DFT results

| compound | space group | system | theory | remark | result |
|---|---|---|---|---|---|
| baddeleyite-type hafnia | - | F-F pair (F_O–F_O), charge state -2, at the O site coordinated by 3 Hf at 2.04–2.14 Å | DFT (r2SCAN) | - | net atomic charge from Bader analysis for one Hf atom 1.9 Å from the center of the defect 1.80 e; net atomic charge from Bader analysis for one O atom 2.3 Å from the center of the defect -1.32 e; net atomic charge from Bader analysis for one Hf atom 2.4 Å from the center of the defect 2.68 e; net atomic charge from Bader analysis for one O atom 2.4 Å from the center of the defect -1.37 e; net atomic charge from Bader analysis for one Hf atom 2.5 Å from the center of the defect 2.66 e; net atomic charge from Bader analysis for one O atom 2.7 Å from the center of the defect -1.35 e |
| anatase TiO2 supercell of 16 formula units with 1 Ti replaced by La and 1 H added interstitially | - | lowest arrangement found, stress-free, space group Pm, the ideal anatase cell's axes a ≤ b, single domain at 0 K and fixed strain | DFT (PBEsol) | the same calculation in r2SCAN+rVV10 missed its lab check | mean zero-frequency dielectric permittivity ε(0) 42.9; zero-frequency relative permittivity along a 45.8; b-axis static k value 55.0; static dielectric tensor component ε_cc 28.0 |
| fcc Cu(111) roughened by a compact island of about half a monolayer of its own atoms | - | 89 Å² surface cell | r²SCAN + Boltzmann transport | this method missed its lab check | degree of diffuse electron scattering, 1 - p (0 when purely specular) 0.557; resistivity size-effect coefficient per surface, Δρ × t, thick-film limit 6.50 μΩ cm nm |
| gas-phase dissociative electron attachment e⁻ + Ru(Me-amd)2(CO) → Ru(Me-amd)(CO)⁻ + Me-amd | - | Me-amd: N,N'-dimethylacetamidinato | B2GP-PLYP-D3(BJ)//ωB97X-D3(BJ) | not checked against measurements | 0 K thermochemical limit for the reaction 2.68 eV |
| wurtzite gallium(III) nitride | P63mc | Pd on the Ga site (Pd_Ga), Δμ_i = 0 for all elements, relative to the elemental phases | hybrid DFT (HSE06) | a hybrid suits this metal reservoir poorly; not checked against measurements | defect formation energy at the valence band maximum (q = -2) 10.24 eV |
| Nd-doped polar orthorhombic ZrO2 (Pca2₁) with Nd on 12.5% of cation sites and charge-compensating vacancies on 3.12% of O sites | - | relaxed lattice parameters and positions (zero stress), one Zr28Nd4O62 SQS, no configurational averaging | r²SCAN+rVV10 | the polar phase is strongly distorted | volume per cation 34.91 Å3; d_polar, anion average, referenced to fluorite sites 0.174 Å |
| reaction Al(C2H5)2(acac)* → Al(C2H5)(acac)* + C2H5* on Al-terminated θ-CuAl2(001) | - | acac: acetylacetonate | harmonic transition-state theory on r²SCAN+rVV10//rev-vdW-DF2 | the same calculation in rev-vdW-DF2 missed its lab check on barriers | decadic logarithm of the forward rate coefficient in s⁻¹ at 200 °C 8.0; decadic logarithm of the forward rate coefficient in s⁻¹ at 300 °C 8.9; decadic logarithm of the forward rate coefficient in s⁻¹ at 400 °C 9.5; log10 k_b (s⁻¹ per site, unit coverages) at 300 °C 5.8; base-10 logarithm of the reactive sticking coefficient at 300 °C 0.0 |
| gaseous Ru(OH)3⁺ | - | triplet, cation of: trihydroxoruthenium | ωB97X-D3(BJ) | - | length of the shortest bond between central Ru and ligand O 1.771 Å; max. central atom-ligand distance d(Ru-O) 1.785 Å; smallest angle subtended at ruthenium by two bonded oxygen atoms 117 degrees; largest ∠O–Ru–O 126 degrees |